Computed values

[DFT (PBEsol)] RuCo3Cu2 (space group Amm2), neutral Cu vacancy (next to 6 Co and 6 Cu), 36-atom cell: density of states within about 0.4 eV of the Fermi level = 1.093 states/eV per atom, spin polarisation near the Fermi level = -23.66 %, net spin moment of the cell = 24.57 μB, largest spin moment on one atom = 1.561 μB
[r2SCAN meta-GGA] TiCoPtGa (space group I-4m2), (100) surface, 3.9 Å film: surface energy = 2.1 J/m²